{"compound": "Ba4SiGeO8", "space_group": "Pm", "method": "DD-RSH-CAM", "calculated E_g [eV]": 7.56}
{"compound": "Cs2SiH2F4", "space_group": "C2/m", "system": "(010) surface, 5.9 Å film", "method": "r²SCAN", "surface energy γ [J m⁻²]": 0.37}
{"compound": "SnGe2Si9", "space_group": "Cm", "method": "MS0", "calculated largest energy gap near the Fermi level [eV]": 0.870, "calculated energy separation between the highest filled and lowest empty states [eV]": 0.870}
{"compound": "SnS2", "space_group": "I41/amd", "system": "Sn-site Re, 1 out of 8", "method": "HSE06", "calculated largest energy gap near the Fermi level [eV]": 1.163, "calculated energy separation between the highest filled and lowest empty states [eV]": 1.163, "cell spin magnetic moment [Bohr magnetons]": 3, "largest single-site spin moment (m_max) [Bohr magnetons]": 1.958, "expt.": "SnS2 (P-3m1): band gap = 2.22 eV (single crystal, n-type, grown by chlorine vapor transport)"}
{"compound": "MgSnBr6", "space_group": "R-3", "method": "MACE-MPA-0 (machine-learned potential)", "volume [A^3/atom]": 30.3}
{"compound": "stannite-type Cu2ZnGeS4", "system": "Ge-site Bi, 1 out of 4", "method": "r²SCAN+rVV10", "remark": "doubtful: it includes the strain energy of another functional's geometry", "substitution energy [eV]": 1.54}
{"compound": "In3GaTe3Se", "space_group": "Cm", "method": "PET-OMat-S (machine-learned potential)", "Voigt–Reuss–Hill shear modulus [GPa]": 10.68, "VRH Young's modulus [GPa]": 26.86, "Poisson's ratio (Voigt–Reuss–Hill average)": 0.258}
{"compound": "MgHgTe2", "space_group": "P-4m2", "system": "neutral Li interstitial defect, supercell size: 32 atoms, reference: pure elements", "method": "r²SCAN+D3(BJ)-ATM", "remark": "doubtful", "E_form [eV]": -0.63}
{"compound": "Ba2Se3S", "space_group": "P1", "system": "Se-site Bi (site 2 of 3), 1 out of 18", "method": "r²SCAN", "mean dopant-site bond length (CN = 2) [Å]": 2.635}
{"compound": "ZrIBr2", "space_group": "Amm2", "system": "neutral Br vacancy (site 3 of 3), 32-atom cell, from the pure elements", "method": "rVV10", "E_form [eV]": 3.79}
{"compound": "Y3GaSe4S2", "space_group": "P1", "method": "MACE-MPA-0 (machine-learned potential)", "compression modulus [GPa]": 52}
{"compound": "rock-salt SnSe", "system": "Sn-site Ru, 1 out of 16", "method": "r²SCAN", "remark": "doubtful", "substitution energy [eV]": 2.02}
{"compound": "HfSnS2Te2", "space_group": "P-3m1", "system": "neutral Sn-on-Hf antisite, supercell size: 24 atoms, reference: pure elements", "method": "rVV10", "E_form [eV]": 2.81}
{"compound": "Ba4Ru4AsP3", "space_group": "I4mm", "method": "r²SCAN+SOC", "E_form [eV atom⁻¹]": -0.93}
{"compound": "Nb3MoRu2", "space_group": "P4/mmm", "system": "neutral Ru-on-Nb antisite (14-fold site), 24-atom cell", "method": "rMS-RPBEl", "near-Fermi-level density of states (DOS, window half-width ≈ 0.4 eV) [states/eV per atom]": 0.810}
{"compound": "Ta3Ni", "space_group": "Pm-3n", "method": "r²SCAN", "volume [A^3/atom]": 16.2}
{"compound": "ScHI2", "space_group": "R3m", "method": "r²SCAN+D3(BJ)", "cell length a [Å]": 3.800, "c-axis length [Å]": 22.75, "density [g/cm3]": 5.251, "mean NN distance [Å]": 2.584, "mean Sc–neighbor distance (3 nearest neighbors) [Å]": 2.194}
{"compound": "K2BaMo2O8", "space_group": "R-3m", "system": "neutral O vacancy (2-fold site), supercell size: 26 atoms, reference: pure elements", "method": "r²SCAN", "E_form [eV]": 5.14}
{"compound": "MgSi2O5", "space_group": "Cmcm", "system": "(001) face, slab thickness = 4.8 Å", "method": "MS0", "VBM depth below vacuum [eV]": 7.27}
{"compound": "SbTeI", "space_group": "C2/m", "system": "Te-site Br, 1 out of 12", "method": "HSE06+D3(BJ)", "remark": "doubtful: it includes the strain energy of another functional's geometry", "substitution energy [eV]": 0.33}
{"compound": "Cd2MgZnO4", "space_group": "P1", "method": "MACE-MPA-0 (machine-learned potential)", "Voigt–Reuss–Hill shear modulus [GPa]": 29.04, "VRH Young's modulus [GPa]": 79.59, "maximum phonon frequency at Γ (simulation cell) [cm-1]": 506.6, "enthalpy of mixing ΔH_mix from the Cm end members CdZnO2 and CdMgO2 [meV per atom]": -1.814, "Poisson's ratio (Voigt–Reuss–Hill average)": 0.370, "aggregate compressional wave velocity V_P [km/s]": 5.095}
{"compound": "RuPt", "space_group": "P4/mmm", "method": "r²SCAN-L", "near-Fermi-level density of states (DOS, window half-width ≈ 0.2 eV) [states/eV per atom]": 1.465, "mean Fermi velocity ⟨v_F⟩ [10⁵ m/s]": 4.467}
{"compound": "FeCoPt", "space_group": "I4mm", "method": "PBEsol+DMFT", "maximum dynamically screened moment of a d shell in the paramagnetic state [Bohr magnetons]": 2.213, "maximum instantaneous local moment of a d shell [Bohr magnetons]": 2.595}
{"compound": "MgLaNi2Ga2", "space_group": "P-3m1", "system": "(11-20) face, slab thickness = 8.4 Å", "method": "LDA", "calculated E_g [eV]": 0.00}
{"compound": "Nb6PtGe", "space_group": "Pm-3", "system": "neutral Pt vacancy, 32-atom cell, from the pure elements", "method": "r²SCAN+SOC", "E_form [eV]": 4.72}
{"compound": "PtGaGe", "space_group": "F-43m", "system": "(110) surface, 8.4 Å film", "method": "optB86b-vdW", "electron work function [eV]": 4.89}
{"compound": "PtFeO2", "system": "(11-20) film, about 8 Å thick (on the ordered crystal's own axes), with Cr for the outermost Fe", "method": "r²SCAN", "total magnetic moment per atom [Bohr magnetons per atom]": 0.69}
{"compound": "Pd3Au4", "space_group": "Immm", "system": "neutral Pd-on-Au antisite (next to 4 Au and 8 Pd), Au-rich limit, 35-atom supercell", "method": "r²SCAN", "E_form [eV]": 0.50}
{"compound": "LaScCu4", "space_group": "P6/mmm", "system": "(10-10) face, slab thickness = 11.0 Å", "method": "r²SCAN", "surface energy γ [J m⁻²]": 1.47}
{"compound": "Sc3Au2Cu", "space_group": "P4/mmm", "method": "TM", "remark": "doubtful: it includes the strain energy of another functional's geometry", "E_form [eV atom⁻¹]": -0.55}
{"compound": "Pt2In3", "space_group": "P-3m1", "system": "(10-10) face, slab thickness = 11.8 Å", "method": "r²SCAN", "near-Fermi-level density of states (DOS, window half-width ≈ 0.2 eV) [states/eV per atom]": 0.353}
{"compound": "ZrS2", "space_group": "R-3m", "system": "sheet, 2 layers", "method": "LDA", "energy of cleavage [J m⁻²]": 0.16}